Relaxed structures from a DFT study of Mg on Si's site next to interstitial C in SiC (P63mc)

They can include metastable forms and reference structures, such as a clean host or a free molecule. Learned potentials proposed many of the starting structures, and made any amorphous part.

A periodic cell (C81MgSi79, charge +2), relaxed in HSE06:
161
Lattice="-6.1558 10.6622 0 7.6948 -2.6655 -10.0772 -12.3116 -5.3311 0" pbc="T T T"
Si -7.685 -2.659 -10.075
Si 1.531 -2.661 -10.074
Si -1.51 -2.61 -10.075
Si 3.081 0.005 -10.071
Si -4.565 2.657 -10.073
Si -1.534 2.654 -10.071
Si 1.548 2.673 -10.071
Si -3.11 5.307 -10.066
Si -6.124 -5.353 -10.029
Si 4.523 -2.734 -10.026
Si -9.236 0.041 -10.029
Si -0.105 5.281 -10.026
C 0.961 7.665 -9.65
C -10.859 2.617 -8.333
C -6.171 -5.327 -8.177
C -3.081 -5.348 -8.223
C -7.696 -2.665 -8.193
C -4.622 -2.671 -8.196
C -1.544 -2.658 -8.184
C 1.521 -2.666 -8.184
C 4.56 -2.689 -8.159
C -9.236 -0.013 -8.176
C -6.162 -0.001 -8.195
C -3.081 -0.005 -8.187
C -0.002 0.003 -8.185
C 3.073 -0.003 -8.187
C -1.549 2.65 -8.181
C -7.713 2.675 -8.223
C -4.618 2.658 -8.183
C 1.534 2.666 -8.187
C -6.162 5.331 -8.195
C -3.095 5.32 -8.172
C -0.049 5.294 -8.159
Si -4.64 -6.209 -7.601
Si -3.084 -3.557 -7.569
Si -0.016 -3.556 -7.558
Si -6.159 -3.544 -7.554
Si -7.687 -0.895 -7.553
Si -4.619 -0.891 -7.563
Si -1.541 -0.886 -7.553
Si 1.53 -0.89 -7.559
Si 4.603 -0.895 -7.559
Si -9.236 1.754 -7.6
Si -6.164 1.774 -7.566
Si -0.005 1.774 -7.555
Si 3.08 1.779 -7.566
Si -7.698 4.443 -7.571
Si -4.635 4.432 -7.551
Si 1.528 4.436 -7.558
Si -3.087 1.763 -7.549
Si -1.58 4.404 -7.524
Si -0.133 7.031 -7.507
Si -3.132 7.091 -7.526
C -7.675 -6.233 -5.688
C -6.154 -3.555 -5.667
C -3.081 -3.557 -5.671
C -9.225 -3.548 -5.68
C -10.773 -0.862 -5.687
C -7.693 -0.885 -5.665
C -4.618 -0.891 -5.664
C 1.549 -0.887 -5.66
C -12.319 1.773 -5.653
C -9.246 1.794 -5.708
C -6.161 1.778 -5.671
C -3.08 1.77 -5.65
C 0.006 1.787 -5.657
C -10.766 4.425 -5.708
C -7.691 4.447 -5.678
C -4.623 4.44 -5.656
C -6.161 7.111 -5.657
C -1.53 -0.881 -5.647
C -1.551 4.43 -5.631
C -3.095 7.103 -5.633
Si -6.142 -5.336 -5.06
Si -1.546 -2.667 -5.051
Si -10.758 -2.629 -5.092
Si -9.229 0.018 -5.059
Si 0.019 0.012 -5.055
Si 3.115 -0.004 -5.092
Si -7.696 2.676 -5.057
Si -9.228 5.325 -5.058
Si -7.688 -2.661 -5.042
Si -4.619 -2.668 -5.044
Si -6.155 0.004 -5.042
Si -3.083 -0.006 -5.045
Si -1.543 2.649 -5.026
Si -10.769 2.668 -5.048
Si -4.624 2.664 -5.038
Si -6.158 5.332 -5.04
Si -3.093 5.323 -5.017
Si -0.002 5.318 -5.03
Si -4.633 8.003 -5.03
Si -1.553 8.002 -5.031
C -9.124 -5.347 -3.232
C -7.681 -2.656 -3.153
C -4.619 -2.671 -3.154
C -10.732 -2.559 -3.232
C -9.215 0.043 -3.172
C -6.15 0.007 -3.151
C -10.769 2.669 -3.164
C -7.688 2.681 -3.165
C -12.271 5.324 -3.172
C -9.224 5.329 -3.165
C -12.31 0.002 -3.147
C -3.089 -0.017 -3.135
C 0.055 0.032 -3.142
C -1.535 2.644 -3.108
C -13.85 2.666 -3.148
C -4.613 2.666 -3.145
C -6.15 5.34 -3.148
C -3.081 5.33 -3.13
C -7.715 7.994 -3.14
C -4.633 8.013 -3.111
Si -10.46 -4.26 -2.666
Si -1.574 0.859 -2.562
Si -6.2 8.869 -2.566
Si -7.621 -4.435 -2.525
Si -12.294 -1.773 -2.522
Si -6.148 -1.769 -2.519
Si -3.105 -1.794 -2.509
Si -9.191 -1.713 -2.525
Si -13.848 0.89 -2.516
Si -10.763 0.897 -2.524
Si -7.681 0.915 -2.526
Si -4.627 0.895 -2.517
Si -15.378 3.569 -2.523
Si -12.301 3.556 -2.523
Si -9.228 3.556 -2.527
Si -6.152 3.562 -2.522
Si -3.081 3.552 -2.504
Si -10.753 6.213 -2.524
Si -7.693 6.206 -2.523
Si -4.619 6.221 -2.505
Mg 0.388 0.217 -1.131
C -10.312 -4.174 -0.84
C -12.292 -1.805 -0.632
C -6.145 -1.764 -0.625
C -9.172 -1.672 -0.632
C -13.848 0.89 -0.626
C -10.768 0.893 -0.63
C -7.669 0.93 -0.629
C -4.611 0.895 -0.621
C -3.054 3.524 -0.613
C -15.404 3.588 -0.632
C -12.308 3.552 -0.629
C -9.228 3.555 -0.629
C -6.14 3.572 -0.625
C -13.732 6.226 -0.632
C -10.739 6.211 -0.626
C -7.684 6.219 -0.625
C -4.627 6.26 -0.614
C -9.276 8.859 -0.614
C -1.479 0.704 -0.399
C -6.287 9.027 -0.398
Si -7.678 -2.65 -0.013
Si -10.678 -2.598 -0.04
Si -12.306 -0.002 -0.006
Si -13.852 2.67 -0.005
Si -10.772 2.664 -0.002
Si -7.681 2.686 0
Si -15.286 5.384 -0.039

A periodic cell (C81MgSi79, charge +1, net moment 1 μB), relaxed in HSE06:
161
Lattice="-6.1558 10.6622 0 7.6948 -2.6655 -10.0772 -12.3116 -5.3311 0" pbc="T T T"
Si -7.678 -2.679 -10.074
Si 1.521 -2.666 -10.075
Si -1.524 -2.629 -10.076
Si -3.083 -0.006 -10.076
Si 3.068 0 -10.07
Si -1.544 2.631 -10.073
Si -3.08 5.317 -10.075
Si -6.155 -5.234 -10.012
Si 4.514 -2.711 -10.014
C 7.02 -2.267 -9.452
C -6.182 -5.273 -8.151
C -3.087 -5.324 -8.2
C -4.626 -2.651 -8.187
C -1.546 -2.652 -8.184
C 1.519 -2.665 -8.186
C 4.553 -2.67 -8.153
C -7.706 -2.645 -8.188
C -9.257 0.014 -8.223
C -6.164 0.009 -8.195
C -3.081 0.002 -8.182
C -0.004 0.003 -8.186
C 3.067 0.007 -8.185
C -10.94 2.743 -8.209
C -7.704 2.686 -8.221
C -4.617 2.662 -8.185
C -1.545 2.654 -8.179
C 1.531 2.672 -8.191
C -6.162 5.333 -8.196
C -3.087 5.323 -8.185
C -0.017 5.334 -8.192
Si -0.016 -3.555 -7.562
Si -3.086 -3.539 -7.565
Si -7.707 -0.866 -7.566
Si -4.62 -0.875 -7.553
Si 1.527 -0.887 -7.555
Si -9.241 1.793 -7.63
Si -6.164 1.783 -7.566
Si -0.003 1.774 -7.551
Si 3.071 1.791 -7.561
Si -4.628 4.437 -7.558
Si -1.551 4.426 -7.553
Si -7.701 4.453 -7.567
Si 1.526 4.453 -7.572
Si -4.643 -6.101 -7.511
Si -6.173 -3.502 -7.53
Si -1.54 -0.88 -7.547
Si 4.594 -0.877 -7.545
Si -3.083 1.774 -7.546
Si -3.124 7.092 -7.54
Si -0.118 7.073 -7.502
C -7.685 -6.224 -5.669
C -3.093 -3.556 -5.677
C -9.231 -3.547 -5.671
C -10.775 -0.873 -5.685
C -7.7 -0.874 -5.671
C 1.548 -0.896 -5.659
C -9.259 1.8 -5.723
C -6.163 1.782 -5.67
C -7.698 4.449 -5.674
C -4.62 4.437 -5.662
C -1.537 4.425 -5.652
C -10.778 4.453 -5.654
C -6.161 7.103 -5.671
C -3.079 7.089 -5.662
C -6.161 -3.537 -5.647
C -4.612 -0.88 -5.65
C -1.529 -0.886 -5.642
C -12.329 1.768 -5.643
C -3.077 1.773 -5.647
C 0.007 1.767 -5.647
Si -1.554 -2.68 -5.063
Si -10.766 -2.642 -5.068
Si -9.24 0.019 -5.063
Si 3.095 0 -5.064
Si -7.705 2.674 -5.06
Si -4.61 7.978 -5.059
Si -6.162 -5.318 -5.031
Si -4.617 -2.659 -5.031
Si -7.701 -2.649 -5.035
Si -6.158 0.008 -5.04
Si -3.068 0.002 -5.023
Si 0.021 -0.012 -5.017
Si -1.534 2.648 -5.028
Si -10.783 2.668 -5.046
Si -4.622 2.663 -5.037
Si -9.228 5.336 -5.037
Si -6.157 5.328 -5.042
Si -3.078 5.314 -5.036
Si -0.002 5.318 -5.031
Si -1.553 7.995 -5.031
C -9.176 -5.339 -3.199
C -10.755 -2.605 -3.198
C -9.225 0.026 -3.171
C -6.147 0.003 -3.151
C -13.846 2.661 -3.15
C -10.774 2.663 -3.162
C -7.697 2.668 -3.167
C -12.293 5.331 -3.153
C -9.235 5.317 -3.156
C -6.152 5.323 -3.152
C -3.06 5.304 -3.151
C -7.733 7.955 -3.191
C -4.582 7.952 -3.192
C -7.691 -2.655 -3.148
C -4.613 -2.666 -3.144
C -12.308 -0.003 -3.147
C -3.051 -0.002 -3.105
C 0.069 -0.037 -3.082
C -1.52 2.639 -3.113
C -4.611 2.658 -3.144
Si -10.612 -4.34 -2.593
Si -6.162 8.705 -2.584
Si -7.661 -4.437 -2.52
Si -12.297 -1.772 -2.514
Si -6.15 -1.773 -2.517
Si -3.076 -1.792 -2.51
Si -9.215 -1.74 -2.52
Si -13.846 0.883 -2.519
Si -10.768 0.892 -2.523
Si -7.688 0.9 -2.526
Si -4.615 0.888 -2.511
Si -1.495 0.865 -2.521
Si -9.237 3.545 -2.523
Si -6.157 3.549 -2.523
Si -3.07 3.538 -2.513
Si -15.383 3.552 -2.539
Si -12.307 3.554 -2.521
Si -10.76 6.215 -2.516
Si -7.703 6.189 -2.513
Si -4.598 6.186 -2.522
Mg 0.427 -0.228 -0.874
C -10.451 -4.242 -0.769
C -6.169 8.534 -0.753
C -12.304 -1.777 -0.619
C -6.144 -1.771 -0.623
C -9.2 -1.705 -0.624
C -13.847 0.889 -0.626
C -10.772 0.891 -0.627
C -7.686 0.91 -0.63
C -4.63 0.89 -0.618
C -9.244 3.532 -0.627
C -6.155 3.548 -0.627
C -3.072 3.532 -0.619
C -15.403 3.566 -0.644
C -12.309 3.552 -0.627
C -13.767 6.224 -0.631
C -10.747 6.212 -0.623
C -7.725 6.16 -0.619
C -4.58 6.153 -0.631
C -9.231 8.878 -0.617
C -1.538 0.863 -0.369
Si -7.685 -2.656 -0.012
Si -10.719 -2.626 -0.023
Si -12.307 0.014 0
Si -13.857 2.674 -0.011
Si -7.694 2.671 -0.001
Si -12.275 5.328 0.001
Si -6.156 5.321 -0.008
Si -15.317 5.373 -0.038
Si -7.703 7.938 -0.016
Si -4.615 7.926 -0.037

A periodic cell (C81MgSi79), relaxed in HSE06:
161
Lattice="-6.1558 10.6622 0 7.6948 -2.6655 -10.0772 -12.3116 -5.3311 0" pbc="T T T"
Si -6.131 -5.359 -10.057
Si 1.539 -2.655 -10.076
Si -1.508 -2.605 -10.076
Si -9.244 0.039 -10.056
Si 3.082 -0.009 -10.075
Si -4.558 2.659 -10.076
Si -1.523 2.658 -10.074
Si 1.538 2.681 -10.075
Si -3.096 5.314 -10.072
Si 4.585 -2.732 -10.019
Si -0.072 5.334 -10.02
C 0.677 7.499 -9.628
C -10.857 2.618 -8.293
C -6.162 -5.335 -8.193
C -3.07 -5.33 -8.221
C -7.693 -2.663 -8.196
C -4.618 -2.668 -8.197
C -1.54 -2.65 -8.183
C 1.521 -2.664 -8.182
C -9.238 -0.001 -8.192
C -6.156 0.001 -8.197
C -3.077 -0.005 -8.185
C 0.002 0.006 -8.184
C 3.075 0.002 -8.186
C -1.546 2.649 -8.179
C -7.691 2.675 -8.221
C -4.61 2.659 -8.184
C 1.539 2.666 -8.186
C -6.156 5.335 -8.196
C -3.091 5.322 -8.175
C 4.549 -2.672 -8.148
C -0.038 5.276 -8.148
Si -4.623 -6.246 -7.63
Si -6.155 -3.555 -7.567
Si -3.078 -3.554 -7.569
Si -0.01 -3.551 -7.557
Si -7.693 -0.885 -7.565
Si -4.617 -0.891 -7.563
Si 1.535 -0.887 -7.554
Si 4.607 -0.901 -7.563
Si -9.26 1.788 -7.63
Si -6.159 1.778 -7.569
Si 0 1.777 -7.55
Si 3.081 1.78 -7.569
Si -7.694 4.446 -7.577
Si -4.626 4.436 -7.555
Si 1.525 4.443 -7.562
Si -0.056 7.076 -7.603
Si -1.533 -0.88 -7.544
Si -3.08 1.767 -7.548
Si -1.563 4.415 -7.53
Si -3.115 7.1 -7.532
C -7.677 -6.229 -5.684
C -6.153 -3.556 -5.675
C -3.077 -3.554 -5.672
C -9.225 -3.548 -5.679
C -10.77 -0.866 -5.683
C -7.692 -0.883 -5.672
C -4.614 -0.89 -5.665
C 1.546 -0.884 -5.65
C -12.333 1.765 -5.673
C -9.246 1.796 -5.717
C -6.159 1.778 -5.672
C -3.079 1.771 -5.65
C -10.764 4.424 -5.717
C -7.69 4.448 -5.68
C -4.623 4.439 -5.657
C -6.16 7.112 -5.657
C -1.524 -0.878 -5.636
C 0.007 1.783 -5.648
C -1.553 4.429 -5.635
C -3.097 7.103 -5.637
Si -9.199 -5.335 -5.08
Si -6.139 -5.341 -5.068
Si -10.759 -2.631 -5.079
Si -9.231 0.022 -5.067
Si -10.789 2.657 -5.069
Si -7.702 2.673 -5.064
Si -9.233 5.323 -5.063
Si -7.688 -2.661 -5.048
Si -4.618 -2.669 -5.047
Si -1.542 -2.665 -5.037
Si -6.154 0.004 -5.044
Si -3.078 -0.003 -5.032
Si 0.022 0.014 -5.01
Si -4.622 2.663 -5.036
Si -1.542 2.655 -5.021
Si -6.159 5.333 -5.039
Si -3.089 5.325 -5.023
Si -0.006 5.336 -5.044
Si -4.628 8.001 -5.024
Si -1.54 7.989 -5.045
C -9.148 -5.342 -3.218
C -7.682 -2.656 -3.158
C -4.618 -2.67 -3.161
C -10.74 -2.583 -3.217
C -12.308 0.001 -3.151
C -9.216 0.036 -3.175
C -6.149 0.006 -3.154
C -13.85 2.668 -3.151
C -10.768 2.669 -3.171
C -7.689 2.679 -3.168
C -12.277 5.326 -3.176
C -9.224 5.331 -3.168
C -3.078 -0.01 -3.138
C 0.065 0.038 -3.074
C -1.536 2.649 -3.117
C -4.614 2.664 -3.145
C -6.153 5.339 -3.149
C -3.08 5.33 -3.136
C -7.704 8.001 -3.142
C -4.629 8.01 -3.119
Si -10.545 -4.309 -2.628
Si -7.636 -4.437 -2.528
Si -12.297 -1.772 -2.524
Si -6.147 -1.77 -2.521
Si -3.098 -1.79 -2.508
Si -9.2 -1.726 -2.528
Si -13.846 0.891 -2.521
Si -10.765 0.898 -2.53
Si -7.683 0.912 -2.526
Si -4.619 0.89 -2.502
Si -1.562 0.871 -2.5
Si -15.379 3.567 -2.525
Si -12.302 3.555 -2.53
Si -9.23 3.556 -2.53
Si -6.152 3.562 -2.521
Si -3.078 3.552 -2.508
Si -10.754 6.215 -2.526
Si -7.695 6.215 -2.509
Si -4.617 6.223 -2.509
Si -6.183 8.874 -2.502
C -10.298 -4.166 -0.822
Mg 0.383 0.221 -0.844
C -12.287 -1.794 -0.631
C -6.144 -1.763 -0.626
C -9.167 -1.667 -0.634
C -13.847 0.89 -0.628
C -10.767 0.896 -0.632
C -7.672 0.93 -0.629
C -4.619 0.883 -0.613
C -3.06 3.534 -0.619
C -15.391 3.587 -0.631
C -12.302 3.552 -0.631
C -9.229 3.553 -0.63
C -6.14 3.572 -0.625
C -13.725 6.228 -0.634
C -10.737 6.21 -0.628
C -7.697 6.218 -0.616
C -4.621 6.25 -0.619
C -9.282 8.855 -0.629
C -1.568 0.782 -0.516
C -6.262 8.913 -0.516
Si -10.672 -2.587 -0.034
Si -7.672 -2.647 -0.015
Si -15.384 0.004 -0.003
Si -12.304 -0.002 -0.009
Si -13.849 2.672 -0.009
Si -10.768 2.665 -0.003
Si -7.679 2.688 -0.001
Si -15.273 5.383 -0.033

A periodic cell (C81MgSi79, charge +1, net moment 1 μB), relaxed in HSE06:
161
Lattice="-6.1558 10.6622 0 7.6948 -2.6655 -10.0772 -12.3116 -5.3311 0" pbc="T T T"
Si -6.168 -5.278 -10.067
Si 4.553 -2.675 -10.054
Si -6.085 -0.007 -10.073
Si -1.573 2.621 -10.07
Si -4.606 2.66 -10.074
Si 1.539 2.679 -10.068
Si -3.157 5.316 -10.072
Mg -4.604 -7.739 -10.01
Si -8.993 -0.067 -10.032
Si -0.339 5.17 -9.892
C -6.158 -5.333 -8.186
C -3.085 -5.34 -8.191
C -7.695 -2.662 -8.193
C -4.618 -2.672 -8.19
C -1.542 -2.664 -8.192
C 1.533 -2.668 -8.193
C 4.607 -2.671 -8.183
C -9.241 0.01 -8.197
C -6.151 -0.004 -8.187
C -3.081 -0.008 -8.19
C -0.001 0.004 -8.195
C 3.079 0.003 -8.196
C -7.699 2.665 -8.193
C -4.622 2.66 -8.184
C -1.559 2.654 -8.182
C 1.539 2.672 -8.192
C -6.167 5.328 -8.191
C -3.101 5.318 -8.184
C -0.072 5.297 -8.083
C -10.804 2.653 -7.993
Si -6.155 -3.556 -7.554
Si -3.08 -3.563 -7.563
Si -0.009 -3.559 -7.568
Si -4.616 -0.898 -7.556
Si -1.541 -0.89 -7.567
Si 1.539 -0.886 -7.574
Si 4.615 -0.889 -7.559
Si -6.163 1.777 -7.557
Si -3.093 1.762 -7.552
Si -0.006 1.781 -7.57
Si 3.079 1.778 -7.561
Si -7.704 4.44 -7.557
Si -4.64 4.436 -7.552
Si 1.526 4.438 -7.55
Si -3.085 7.098 -7.566
Si -4.622 -6.228 -7.517
Si -7.685 -0.892 -7.545
Si -9.244 1.796 -7.537
Si -1.598 4.409 -7.491
Si -0.016 7.11 -7.506
C -7.688 -6.224 -5.67
C -9.233 -3.552 -5.672
C -6.159 -3.553 -5.662
C -3.078 -3.552 -5.664
C -10.77 -0.875 -5.668
C -7.697 -0.889 -5.662
C -4.622 -0.895 -5.666
C -1.537 -0.883 -5.673
C 1.544 -0.885 -5.684
C -6.156 1.776 -5.662
C -3.083 1.771 -5.66
C 0.001 1.799 -5.686
C -7.698 4.444 -5.658
C -4.625 4.442 -5.656
C -6.156 7.108 -5.674
C -3.061 7.095 -5.686
C -12.329 1.765 -5.624
C -9.217 1.773 -5.643
C -1.56 4.432 -5.628
C -10.771 4.463 -5.629
Si -10.767 -2.651 -5.053
Si -1.542 -2.665 -5.065
Si -3.087 -0.008 -5.054
Si 0.004 0.03 -5.095
Si 3.088 -0.001 -5.056
Si -4.589 7.983 -5.11
Si -6.155 -5.328 -5.03
Si -7.696 -2.666 -5.04
Si -4.62 -2.668 -5.041
Si -9.23 0.006 -5.031
Si -6.157 0.001 -5.041
Si -13.847 2.662 -5.035
Si -10.77 2.666 -5.045
Si -7.69 2.667 -5.032
Si -4.621 2.663 -5.039
Si -1.545 2.661 -5.042
Si -9.232 5.336 -5.028
Si -6.163 5.333 -5.04
Si -3.088 5.33 -5.033
Si -0.006 5.328 -5.026
C -9.216 -5.336 -3.176
C -7.694 -2.665 -3.153
C -4.613 -2.667 -3.15
C -10.765 -2.643 -3.178
C -6.158 0.001 -3.153
C -3.091 -0.009 -3.164
C 0.014 0.052 -3.203
C -13.833 2.664 -3.151
C -10.761 2.667 -3.152
C -1.536 2.677 -3.164
C -4.556 7.975 -3.24
C -12.306 -0.004 -3.143
C -9.228 0.006 -3.148
C -7.685 2.674 -3.145
C -4.615 2.669 -3.149
C -12.308 5.332 -3.146
C -9.223 5.343 -3.139
C -6.154 5.343 -3.14
C -3.072 5.336 -3.148
C -7.672 8.015 -3.148
Si -6.076 8.917 -2.812
Si -1.562 0.904 -2.579
Si -10.723 -4.406 -2.538
Si -7.686 -4.441 -2.517
Si -12.301 -1.778 -2.525
Si -9.229 -1.766 -2.52
Si -6.161 -1.775 -2.525
Si -3.083 -1.777 -2.525
Si -13.838 0.89 -2.521
Si -10.766 0.891 -2.52
Si -7.693 0.896 -2.521
Si -4.625 0.892 -2.526
Si -15.353 3.559 -2.545
Si -12.294 3.555 -2.523
Si -9.228 3.556 -2.522
Si -6.152 3.561 -2.518
Si -3.076 3.559 -2.529
Si -10.772 6.218 -2.519
Si -7.692 6.23 -2.511
Si -4.605 6.223 -2.544
C -5.615 9.033 -1.002
C -10.583 -4.334 -0.72
C -1.789 1.017 -0.727
C -12.305 -1.785 -0.63
C -6.186 -1.77 -0.629
C -9.218 -1.735 -0.627
C -13.835 0.886 -0.625
C -10.771 0.886 -0.626
C -7.693 0.908 -0.627
C -4.651 0.899 -0.63
C -9.232 3.537 -0.626
C -15.282 3.563 -0.635
C -12.275 3.554 -0.627
C -6.152 3.577 -0.624
C -3.094 3.578 -0.633
C -13.809 6.223 -0.624
C -10.772 6.214 -0.623
C -7.731 6.191 -0.605
C -4.606 6.235 -0.639
C -9.323 8.882 -0.618
C -6.601 8.736 -0.333
Si -7.71 -2.664 -0.004
Si -10.733 -2.648 -0.016
Si -15.371 0.005 0
Si -12.3 -0.008 -0.002
Si -9.226 0.018 -0.003
Si -6.18 0.001 -0.001
Si -10.761 2.652 0
Si -7.688 2.675 -0.004
Si -4.624 2.676 -0.002
Si -15.354 5.36 -0.012

A periodic cell (C81MgSi79), relaxed in HSE06:
161
Lattice="-6.1558 10.6622 0 7.6948 -2.6655 -10.0772 -12.3116 -5.3311 0" pbc="T T T"
Si -1.571 2.628 -10.073
Si 1.538 2.69 -10.072
Mg -4.617 -7.726 -10.008
Si -8.984 -0.055 -10.041
Si -0.359 5.194 -9.909
C -6.158 -5.338 -8.198
C -3.084 -5.34 -8.192
C -7.695 -2.661 -8.195
C -4.618 -2.674 -8.193
C -1.544 -2.663 -8.192
C 1.529 -2.666 -8.194
C 4.608 -2.666 -8.198
C -9.233 0.012 -8.201
C -6.147 -0.003 -8.188
C -3.08 -0.008 -8.191
C -0.002 0.007 -8.197
C 3.077 0.006 -8.199
C -7.692 2.665 -8.192
C -4.619 2.661 -8.186
C -1.557 2.657 -8.185
C 1.538 2.676 -8.195
C -6.167 5.33 -8.192
C -3.103 5.322 -8.189
C -0.069 5.305 -8.097
C -10.784 2.649 -7.986
Si -6.156 -3.566 -7.565
Si -3.081 -3.565 -7.566
Si -0.009 -3.556 -7.569
Si -4.615 -0.901 -7.559
Si -1.54 -0.889 -7.566
Si 1.54 -0.883 -7.576
Si 4.619 -0.891 -7.569
Si -6.16 1.778 -7.558
Si -3.091 1.764 -7.553
Si -0.005 1.784 -7.57
Si 3.08 1.779 -7.566
Si -7.705 4.44 -7.559
Si -4.638 4.439 -7.554
Si 1.529 4.444 -7.559
Si -3.078 7.107 -7.577
Si -4.623 -6.235 -7.525
Si -7.684 -0.892 -7.549
Si -9.241 1.798 -7.533
Si -1.595 4.415 -7.499
Si -0.009 7.122 -7.52
C -7.688 -6.223 -5.674
C -9.234 -3.551 -5.675
C -6.16 -3.555 -5.668
C -3.078 -3.551 -5.665
C -10.769 -0.874 -5.673
C -7.695 -0.889 -5.664
C -4.621 -0.894 -5.669
C -1.537 -0.881 -5.673
C 1.542 -0.882 -5.687
C -6.153 1.777 -5.663
C -3.082 1.772 -5.662
C 0 1.8 -5.686
C -7.697 4.444 -5.658
C -4.626 4.444 -5.658
C -6.157 7.11 -5.674
C -3.062 7.098 -5.691
C -12.329 1.766 -5.632
C -9.209 1.769 -5.638
C -1.56 4.434 -5.635
C -10.771 4.466 -5.632
Si -10.768 -2.651 -5.054
Si -1.543 -2.661 -5.063
Si 0.004 0.031 -5.082
Si 3.088 -0.001 -5.058
Si -10.768 2.665 -5.054
Si -4.59 7.988 -5.109
Si -6.156 -5.328 -5.035
Si -7.696 -2.667 -5.044
Si -4.623 -2.668 -5.045
Si -9.228 0.006 -5.031
Si -6.156 0.001 -5.041
Si -3.087 -0.006 -5.047
Si -13.846 2.663 -5.041
Si -7.688 2.666 -5.031
Si -4.619 2.664 -5.037
Si -1.545 2.663 -5.037
Si -9.233 5.337 -5.03
Si -6.163 5.335 -5.04
Si -3.087 5.333 -5.036
Si -0.007 5.33 -5.03
C -9.215 -5.336 -3.178
C -7.697 -2.666 -3.156
C -4.619 -2.667 -3.155
C -10.767 -2.647 -3.179
C -6.161 0.003 -3.154
C -3.094 -0.006 -3.169
C 0.008 0.054 -3.2
C -13.831 2.663 -3.155
C -10.761 2.667 -3.156
C -1.538 2.675 -3.168
C -3.073 5.338 -3.152
C -4.558 7.98 -3.237
C -12.306 -0.005 -3.147
C -9.23 0.004 -3.149
C -7.685 2.676 -3.144
C -4.616 2.671 -3.149
C -12.309 5.333 -3.148
C -9.224 5.345 -3.141
C -6.155 5.346 -3.141
C -7.675 8.019 -3.147
Si -6.079 8.926 -2.797
Si -10.729 -4.414 -2.532
Si -7.687 -4.441 -2.517
Si -12.307 -1.784 -2.525
Si -9.234 -1.77 -2.52
Si -6.165 -1.774 -2.526
Si -3.09 -1.768 -2.525
Si -13.839 0.889 -2.523
Si -10.769 0.89 -2.522
Si -7.697 0.896 -2.52
Si -4.626 0.892 -2.517
Si -1.575 0.908 -2.526
Si -15.349 3.561 -2.544
Si -12.293 3.555 -2.526
Si -9.228 3.557 -2.524
Si -6.151 3.564 -2.516
Si -3.074 3.558 -2.522
Si -10.774 6.221 -2.521
Si -7.694 6.235 -2.511
Si -4.604 6.227 -2.543
C -5.607 8.997 -0.974
C -10.571 -4.346 -0.717
C -1.74 0.979 -0.717
C -12.314 -1.794 -0.632
C -6.198 -1.765 -0.631
C -9.224 -1.737 -0.627
C -13.836 0.886 -0.627
C -10.777 0.884 -0.627
C -7.707 0.911 -0.627
C -4.675 0.899 -0.626
C -9.233 3.542 -0.628
C -15.264 3.564 -0.636
C -12.269 3.555 -0.629
C -6.157 3.585 -0.624
C -3.098 3.591 -0.631
C -13.8 6.224 -0.624
C -10.772 6.219 -0.625
C -7.734 6.204 -0.606
C -4.606 6.244 -0.64
C -9.35 8.895 -0.625
C -6.647 8.791 -0.352
Si -10.741 -2.66 -0.021
Si -7.715 -2.663 -0.007
Si -15.377 0.003 -0.006
Si -12.306 -0.021 -0.007
Si -9.233 0.017 -0.005
Si -6.187 0.011 -0.006
Si -3.12 0.035 -0.015
Si -13.773 2.658 0.001
Si -10.76 2.652 -0.003
Si -7.689 2.678 -0.006
Si -4.624 2.678 -0.01
Si -1.575 2.666 -0.026
Si -12.296 5.328 0.001
Si -15.348 5.362 -0.015
Si -10.859 7.992 -0.002
